Simulation summary

According to rev-vdW-DF2, orthorhombic rhodium(III) oxide (Pbcn) has an energy of a R-3c structure above this one of 0.016 eV/atom and an energy of a Pbca structure above this one of 0.005 eV/atom.